Calculated properties

Ti in the Σ19 (331)[1-10] symmetrical tilt grain boundary of fcc Cu, 0.9 solute atoms/nm² by r2SCAN (remark: this method missed its lab check) → segregation energy from its most stable site in bulk Cu (negative if bound) (most stable site) -0.36 eV